When a random alloy of YSc3Ir7Ge6 (Im-3m) is calculated with r2SCAN, the average Y–Ir bond length is 2.94 Å, the average Y–Ge bond length is 2.97 Å, the average Sc–Ir bond length is 2.89 Å and the average Sc–Ge bond length is 2.94 Å.
We ran RPA+ on r2SCAN's orbitals on C_i diffusion in anatase titanium dioxide (net charge +4) (remark: this method missed its lab check) and found that its migration energy barrier for 3D percolation is 1.41 eV.
When a (1 1 0)-oriented surface of inverse spinel iron(II,III) oxide (FeO2 termination above Fe2O2) is calculated with r2SCAN, the work function is 5.2 eV. Experimentally, Fe3O4 (magnetite, Fd-3m) has a work function of 5.2 eV (approximate value).
We ran r2SCAN+rVV10 with HSE06 band edges on S_Sn in 4H-tin disulfide (P63mc) (in the growth regime where the defect forms most readily) (remark: further charges may be stable) and found that its defect formation energy at mid-gap is 1.77 eV.
When AgMg3Cl8 (C2/m) is calculated with r2SCAN+rVV10, the calculated band gap is 0.4 eV.
When Ga_Mg in rock-salt magnesium oxide is calculated with r2SCAN with HSE06 band edges (remark: further charges may be stable), the no. of unpaired electrons for defect charge +1 is 0.00 and the no. of unpaired electrons for defect charge 0 is 1.
When Sb on Ge's site in Cu2CdGeTeSe3 (Cm) is calculated with r2SCAN+rVV10 with HSE06 band edges, the PL band width W(300 K) for hole capture by the 0 state is 0.23 eV.
When F_i-B_Ga in wurtzite gallium nitride (P63mc) is calculated with HSE06 (remark: B_Ga–F_i(+1) can rearrange into a lower defect; B_Ga–F_i can rearrange into a lower defect; the host may rearrange around B_Ga–F_i(+1); F_i can rearrange into a lower defect), the pair binding energy (Fermi energy at the valence band edge, isolated defects minus complex) is 1.28 eV.
We ran r2SCAN+U on a randomly mixed alloy of Sr6YMn0.75Sc0.25(BO3)6 (P-1) and found that its mixing enthalpy ΔH_mix is 0.4 meV atom⁻¹, its enthalpic interaction parameter is 0.075 eV per shared site, its spin magnetisation per atom is 0.09 μB per atom, its calculated density is 4.27 g/cm^3 and its (V − V_Vegard)/V_Vegard is 0.0 %.
We ran r2SCAN with HSE06 band edges on H_i in Al3AgAs2Se2 (P-4m2) and found that its (+/−) charge transition level above the VBM is 0.99 eV and its (+/−) charge transition level below the CBM is 1.07 eV.
We ran r2SCAN with HSE06 band edges on K_Ba in barium zirconium borate (R-3) (in the growth regime where the defect forms most readily) (remark: further charges may be stable) and found that its defect formation energy at mid-gap is -0.38 eV.
We ran HSE06 on a (0 1 0)-oriented surface of SnZnLi2Se4 (Pc) (LiZnSe2 termination above LiSnSe2, from the bulk band edges) and found that its EA is 3.9 eV.